[PBEsol on HSE06 geometries] diamond-cubic Ge (space group Fd-3m), interstitial Ti, at the measured lattice, charge +1, spin 3/2, about Td symmetry, nucleus: Ge with 4 Ge at 2.44 to 2.52 Å and 1 Ti at 2.88 Å, 2.88 Å from the atom with the most spin, mean of 6 alike (remark: the isotropic part lacks core polarization): isotropic ⁷³Ge hyperfine coupling a = 0.15 MHz, axial ⁷³Ge hyperfine coupling b (A∥ = a + 2b) = -1.36 MHz